According to DFT-r2SCAN, Cs2Sb3O(PO4)3 (P-1) has an average net Bader charge per Cs atom of 0.91 e, an average net Bader charge per Sb atom of 2.05 e, an average net Bader charge per P atom of 3.86 e and an average net Bader charge per O atom of -1.50 e.
According to DFT-r2SCAN, Zr2IrSi2 (P4/mbm) has an average net Bader charge per Zr atom of 1.47 e, an average net Bader charge per Ir atom of -1.95 e and an average net Bader charge per Si atom of -0.50 e.
At the DFT-r2SCAN level, Sr2Au4Sn3Bi (P-4m2) shows an average net Bader charge per Sr atom of 1.47 e, an average net Bader charge per Au atom of -0.98 e, an average net Bader charge per Sn atom of 0.29 e and an average net Bader charge per Bi atom of 0.12 e.
At the DFT-r2SCAN level, La8Ir3 (R-3) shows an average net Bader charge per La atom of 0.90 e and an average net Bader charge per Ir atom of -2.41 e.
According to DFT-r2SCAN, Ti2Ga3Al4 (C2/m) has an average net Bader charge per Ti atom of 1.04 e, an average net Bader charge per Ga atom of -0.81 e and an average net Bader charge per Al atom of 0.09 e.
According to DFT-r2SCAN, Hf4Bi2AsP (P-3m1) has an average net Bader charge per Hf atom of 1.57 e, an average net Bader charge per Bi atom of -1.21 e, an average net Bader charge per As atom of -1.86 e and an average net Bader charge per P atom of -2.01 e.
According to DFT-r2SCAN, Ti3NbGe2C2 (P3m1) has an average net Bader charge per Ti atom of 1.54 e, an average net Bader charge per Nb atom of 1.32 e, an average net Bader charge per Ge atom of -0.98 e and an average net Bader charge per C atom of -1.99 e.
According to r²SCAN+rVV10, CsUS3 (P63/mmc) has an average net Bader charge per Cs atom of 0.84 e, an average net Bader charge per U atom of 2.13 e and an average net Bader charge per S atom of -0.99 e.